Simulation summary

HISS predicts that Fe4Pt3Mn (space group C2/m) has a density of states within about 0.2 eV of the Fermi level of 0.328 states/eV per atom, a spin polarisation near the Fermi level of -42.67 % and a largest spin moment on one atom of 4.061 μB.
DFT-PBEsol gives Ti2Rh2CoCuAl2 (space group No. 115) a lattice constant a of 4.221 Å, a lattice constant c of 5.991 Å, a density of 7.438 g/cm³ and a mean distance to the nearest neighbour of 2.577 Å.
DFT-PBEsol gives YIn2Ga6 (space group No. 191) a volume of 20.1 Å³/atom.
DFT (r2SCAN) gives ScIrCoSi (space group No. 216) a magnetic moment of 0.25 μB/atom.
DFT (r2SCAN) predicts that Ta2TiNb12 (space group No. 87) (-2.25% uniaxial deformation along [001]) has a density of states within about 0.4 eV of the Fermi level of 1.377 states/eV per atom, an energy relative to the unstrained cell of 4.287 meV/atom and a uniaxial stress, positive in tension of -3.433 GPa.
DFT (r2SCAN) gives Mg6Zr3Sc5 (space group Amm2) (Amm2 order with 62% unlike pairs) a lattice constant a of 4.578 Å, a lattice constant b of 4.598 Å, a lattice constant c of 31.05 Å, a density of 3.273 g/cm³ and a mean distance to the nearest neighbour of 3.130 Å.
DFT (r2SCAN) predicts that Mg2MoO5 (space group No. 63) has a density of 3.949 g/cm³, a mean distance to the nearest neighbour of 1.926 Å, a lattice constant a of 3.827 Å, a lattice constant b of 9.966 Å, a lattice constant c of 9.901 Å and a mean distance from the Mo site to its 6 nearest neighbours of 1.922 Å.
DFT (r2SCAN) gives CaFe2Si2 (space group No. 139) (-3% uniaxial deformation along [001]) (remark: doubtful) a volume of 15.5 Å³/atom.
mTASK predicts that zincblende gallium(III) nitride (-0.8% uniaxial deformation along [110]) has an electron effective mass of 0.17 m_e. Experimentally, unstrained GaN (zincblende, F-43m) has an electron mass of 0.15 m_e (band edge).
MACE-MPA-0 (machine-learned potential) gives Cd3SeTe2 (space group No. 139) (under an applied pressure of 3 GPa) a volume of 25.8 Å³/atom.
MACE-MPA-0 (machine-learned potential) gives Y4TiSb5 (space group No. 87) a volume of 28.2 Å³/atom.
GLLB-SC predicts that C4Cl4S3 (space group No. 2) (under an applied pressure of 3 GPa) has a calculated smallest direct gap of 2.991 eV.
DFT (r2SCAN) gives Y3SbO6 (space group No. 148) a bulk modulus of 143 GPa.
SOGGA gives Sc6AsN5 (space group No. 157) a calculated band gap of 1.73 eV.
SCAN+rVV10 gives Ca2NbO4 (space group I4/mmm) a density of states within about 0.2 eV of the Fermi level of 0.382 states/eV per atom.
LAK gives Cs2PdO2 (space group No. 71) a hole mass (harmonic mean over directions) of 1.575 m_e.
DFT-PBEsol predicts that Hf7SiC2N2 (space group No. 25) has a formation energy of -0.81 eV/atom.
BLYP gives Y4Ir3Au (space group No. 123) (+3% uniaxial deformation along [100]) a calculated band gap of 0.00 eV.
DFT-PBEsol predicts that Ag2SnTiTe4 (space group No. 42) (remark: without LO-TO splitting) has a highest zone-center phonon of 273 cm-1.
rev-vdW-DF2 predicts that TiPt2Se3Te3 (space group P31m) (+2.4% biaxial strain in the (0001) plane, other dimensions held) has a density of states within about 0.2 eV of the Fermi level of 0.218 states/eV per atom, an energy relative to the unstrained cell of 11.75 meV/atom and a mean in-plane stress, positive in tension of 3.194 GPa.
r2SCAN+rVV10 gives ordered MoS0.25Se0.75Te (space group No. 8) ([010]–[100] shear strain: +3.6%) an electron effective mass of 0.63 m_e.
SOGGA predicts that KV2Br6 (space group No. 162) (FM spin arrangement) has a density of states within about 0.4 eV of the Fermi level of 0.706 states/eV per atom, a spin polarisation near the Fermi level of 100 % and a largest spin moment on one atom of 2.287 μB.
SevenNet-l3i5 (machine-learned potential) predicts that Y3Au2Ag3 (space group No. 189) has a bulk modulus of 74 GPa.
DFT (r2SCAN) predicts that VCr2InB4 (space group Pmmm) has a density of states within about 0.2 eV of the Fermi level of 0.487 states/eV per atom, a shear modulus (Hill average) of 116.3 GPa, a Young's modulus (Hill average) of 295.9 GPa, a Poisson's ratio (Hill average) of 0.272, a longitudinal speed of sound in a polycrystal of 7.404 km/s and a transverse speed of sound in a polycrystal of 4.143 km/s.
DFT-PBEsol predicts that Li14P2N6O3 (space group No. 147) (under biaxial strain of -1.2% in the (0001) plane) has a volume of 8.6 Å³/atom.
PET-MAD-S 1.6 (machine-learned potential) predicts that V5Ir4Pd (space group No. 123) has an elastic constant C44 of 113.4 GPa, a Poisson's ratio (Hill average) of 0.327, a longitudinal speed of sound in a polycrystal of 5.088 km/s, a transverse speed of sound in a polycrystal of 2.581 km/s and an elastic Debye temperature of 359.1 K.
HISS gives ZrRhGa (space group P63/mmc) a calculated band gap of 0.00 eV.
DFT-PBEsol gives MnFeGe (space group No. 59) (ε_biax = +2.4% in the (001) plane, all other strains zero) an energy relative to the unstrained cell of 14.61 meV/atom and a mean in-plane stress, positive in tension of 7.534 GPa.
rev-vdW-DF2 predicts that VClBr3 (space group No. 31) has a magnetic moment of 0.20 μB/atom.
r2SCAN+rVV10 gives B3N2As (space group R32) (-0.75% biaxial strain in the (0001) plane) a strain normal to the (0001) plane of 0.372 %.
DFT (r2SCAN) gives ordered Sc0.4In0.2Ga0.4N (space group No. 160) (under an applied pressure of 1.5 GPa) a volume of 10.8 Å³/atom.
DFT-PBEsol predicts that AgHg5Cu (space group No. 107) has a density of states within about 0.2 eV of the Fermi level of 0.329 states/eV per atom.